DFT-PBEsol predicts that Y$_{2}$Sc$_{2}$InN$_{5}$ (yttrium scandium indium nitride) [Immm] has a K$_{0}$ of 184 GPa.
HISS+SOC gives Ba$_{4}$B$_{2}$O$_{6}$BrCl [P3m1] an excess enthalpy over a mechanical mixture of P-3m1 Ba$_{2}$BO$_{3}$Br and P-3m1 Ba$_{2}$BO$_{3}$Cl of 1.932 meV atom⁻¹.